Simulation summary

Within r²SCAN+rVV10, vacancy-compensated Mg-doped Hf0.5Zr0.5O2 (monoclinic, P21/c) with 3.12% Mg on cation sites and 1.56% vacancies on O sites (εxx = εyy = +1% referred to the polar phase's (111) plane, this phase's own lowest-energy orientation, one SQS realization, Zr16Hf15MgO63) is found to have an effective coordination number of Mg of 5.7, a d_mean(Mg), bond length of 2.102 angstrom, an effective coordination number of Hf of 6.6, a d_mean(Hf), bond length of 2.119 angstrom, an effective coordination number of Zr of 6.6 and a d_mean(Zr), bond length of 2.130 angstrom.
Within r²SCAN+rVV10, magnesium-doped HfO2, antipolar orthorhombic phase (Pbca), 3.12% of cation sites doped, 1.56% of oxygen sites vacant as compensation (εxx = εyy = +2% referred to the polar phase's (111) plane, this phase's own lowest-energy orientation, one SQS realization, Hf31MgO63) is found to have an effective coordination number of Mg of 5.8, a d_mean(Mg), bond length of 2.152 angstrom, an effective coordination number of Hf of 6.7, a d_mean(Hf), bond length of 2.145 angstrom, an effective coordination number of O of 3.4 and a d_mean(O), bond length of 2.144 angstrom.
Within r²SCAN+rVV10, Be-doped rock-salt MgO (4 Be replacing Mg in 16 formula units) (model: one quasi-random cell, film orientation: (111), biaxial strain: -2%, space group: P1) (remark: not checked against measurements; for one orientation of the dopants) is found to have an effective coordination number of Mg of 5.8, a greatest distance of any Mg atom from its ideal site of 0.17 angstrom and a greatest distance of any O atom from its ideal site of 0.36 angstrom.
vacancy-compensated Mg-doped ZrO2 (monoclinic, P21/c) with 3.12% Mg on cation sites and 1.56% vacancies on O sites (εxx = εyy = +2% referred to the polar phase's (001) plane, this phase's own lowest-energy orientation, one SQS realization, Zr31MgO63) was studied in r²SCAN+rVV10, where its effective coordination number of Mg equals 5.7, its d_mean(Mg), bond length equals 2.114 angstrom, its effective coordination number of Zr equals 6.6, its d_mean(Zr), bond length equals 2.137 angstrom, its effective coordination number of O equals 3.4 and its d_mean(O), bond length equals 2.138 angstrom.
wurtzite ZnO containing 66.7 at.% magnesium relative to total cations (film orientation (0001), -1% biaxial strain, Mg32Zn16O48 simulation cell, one quasi-random structure) was studied in r²SCAN+rVV10, where its effective coordination number of Mg equals 4.0, its d_mean(Mg), bond length equals 1.958 angstrom, its effective coordination number of Zn equals 4.0, its d_mean(Zn), bond length equals 1.970 angstrom, its effective coordination number of O equals 4.0 and its d_mean(O), bond length equals 1.962 angstrom.
Within r²SCAN+rVV10, rock-salt MgO with 2 Be for Mg in 16 formula units (one quasi-random cell, (001) film at +2% biaxial strain, space group P1) (remark: not checked against measurements) is found to have an effective coordination number of Mg of 5.8, a greatest distance of any Mg atom from its ideal site of 0.15 angstrom and a greatest distance of any O atom from its ideal site of 0.22 angstrom.
Within r²SCAN+rVV10, vacancy-compensated Mg-doped ZrO2 (monoclinic, P21/c) with 6.25% Mg on cation sites and 3.12% vacancies on O sites (εxx = εyy = 0% referred to the polar phase's (001) plane, this phase's own lowest-energy orientation, one SQS realization, Zr30Mg2O62) is found to have an effective coordination number of Mg of 5.7, a d_mean(Mg), bond length of 2.111 angstrom, an effective coordination number of Zr of 6.6, a d_mean(Zr), bond length of 2.133 angstrom, an effective coordination number of O of 3.4 and a d_mean(O), bond length of 2.133 angstrom.